tetragonal RuCo2Ni3Al6 in #107 was studied in r2SCAN, where its density of states within about 0.4 eV of the Fermi energy equals 0.276 states/eV per atom, its spin polarization P close to the Fermi level equals 10.39 % and its largest atomic spin magnetic moment equals 1.115 Bohr magnetons.
A neutral Pd-on-Bi antisite (site 3 of 3) in Sr2Pd3AgBi4 in P-4m2 (30-atom cell) was studied in r2SCAN, where its density of states within about 0.4 eV of the Fermi energy equals 0.483 states/eV per atom.
A neutral La vacancy in tetragonal LaRh4Ge2 in #136 (28 atoms/cell) was studied in r2SCAN, where its density of states within about 0.4 eV of the Fermi energy equals 0.639 states/eV per atom.
tetragonal BaAu2GaSi in #129 was studied in HSE06, where its density of states within about 0.4 eV of the Fermi energy equals 0.412 states/eV per atom.
Within optB86b-vdW, a neutral Sn vacancy in hexagonal Ni2SnSb in #187 (32 atoms/cell) is found to have a density of states within about 0.4 eV of the Fermi energy of 0.536 states/eV per atom.
Within r2SCAN+SOC, a Cd-on-Mg substitution in tetragonal MgRh2Pt in #123 (sublattice concentration 1/8) is found to have a density of states within about 0.4 eV of the Fermi energy of 0.814 states/eV per atom.
orthorhombic LuNi2Al5 in #71 was studied in r2SCAN, where its density of states within about 0.4 eV of the Fermi energy equals 0.302 states/eV per atom.
Within PBEsol, a Pb-on-Sb substitution in tetragonal CdSb2 in #98 (sublattice concentration 1/16) is found to have a density of states within about 0.4 eV of the Fermi energy of 0.304 states/eV per atom.
Within r2SCAN+SOC, a neutral N vacancy (5-fold site) in rhombohedral Hf3Zr3TaN8 in #166 (30 atoms/cell) is found to have a density of states within about 0.4 eV of the Fermi energy of 0.276 states/eV per atom.
Within PBEsol, a Sr-on-Y substitution (site 3 of 3) in trigonal MgY2Zn3 in #164 (sublattice concentration 1/12) is found to have a density of states within about 0.4 eV of the Fermi energy of 0.523 states/eV per atom.
Within HISS, a neutral Zr antisite on the Ti site (site 1 of 2) in triclinic Zr4Ti3N7 in #2 (28 atoms/cell) is found to have a density of states within about 0.4 eV of the Fermi energy of 0.300 states/eV per atom.
Ag3Cu2 in R-3m was studied in r2SCAN+rVV10+SOC, where its density of states within about 0.4 eV of the Fermi energy equals 0.274 states/eV per atom.
Within r2SCAN, Sn substituting for Sb in CuSbSe in P213 (1 in 8) is found to have a density of states within about 0.4 eV of the Fermi energy of 0.403 states/eV per atom.
Within r2SCAN, a Ni-on-Cu substitution in cubic AgCu4Bi in #216 (sublattice concentration 1/16) is found to have a density of states within about 0.4 eV of the Fermi energy of 0.324 states/eV per atom.
Within optPBE-vdW, orthorhombic PbGe2Se3 in #63 is found to have a density of states within about 0.4 eV of the Fermi energy of 0.171 states/eV per atom.
Within r2SCAN, a neutral Nb-on-Zr antisite in ZrNbGa in P4/nmm (24-atom cell) is found to have a density of states within about 0.4 eV of the Fermi energy of 0.732 states/eV per atom.
A Sr-on-Ba substitution in hexagonal BaPtCu in #187 (sublattice concentration 1/8) was studied in LDA, where its density of states within about 0.4 eV of the Fermi energy equals 0.434 states/eV per atom.
PuS in Fm-3m was studied in PBEsol, where its density of states within about 0.4 eV of the Fermi energy equals 2.780 states/eV per atom, its spin polarization P close to the Fermi level equals 87.99 % and its largest atomic spin magnetic moment equals 4.819 Bohr magnetons.
Within PBEsol, monoclinic Co4Ag4Cu3Ru in #8 is found to have a density of states within about 0.4 eV of the Fermi energy of 0.896 states/eV per atom, a spin polarization P close to the Fermi level of -48.98 % and a largest atomic spin magnetic moment of 1.842 Bohr magnetons.
Within PBEsol, a N-on-O substitution in cubic La3AlO in #221 (sublattice concentration 1/8) is found to have a density of states within about 0.4 eV of the Fermi energy of 0.646 states/eV per atom.
A neutral Tc vacancy in cubic rubidium hexachlorotechnetate(IV) (Rb2TcCl6) in #225 (36 atoms/cell) was studied in LDA, where its density of states within about 0.4 eV of the Fermi energy equals 0.782 states/eV per atom.
Mn substituting for Ta in Ta2GaC MAX phase in P63/mmc (1 in 16) was studied in r2SCAN+rVV10, where its density of states within about 0.4 eV of the Fermi energy equals 0.330 states/eV per atom, its spin polarization P close to the Fermi level equals 2.05 %, its net μ_spin per cell equals 3.59 Bohr magnetons and its largest atomic spin magnetic moment equals 3.379 Bohr magnetons.
Within HISS, an As-on-Si substitution in hexagonal Nb2Cr3Si in #194 (sublattice concentration 1/6) is found to have a density of states within about 0.4 eV of the Fermi energy of 0.309 states/eV per atom.
Within r2SCAN, an Al-on-Fe substitution in cubic Nb6FeSn in #200 (sublattice concentration 1/4) is found to have a density of states within about 0.4 eV of the Fermi energy of 0.965 states/eV per atom, a spin polarization P close to the Fermi level of 15.70 % and a largest atomic spin magnetic moment of 2.737 Bohr magnetons.